Calculated properties

At the AM05 level, CsAgSiC (Ama2) (remark: doubtful: it relaxed to a cell whose proportions differ from the given one's by over 8%) shows an enthalpy of mixing ΔH<sub>mix</sub> from the P42/mmc end members CsAgC<sub>2</sub> and CsAgSi<sub>2</sub> of 262.4 meV atom⁻¹.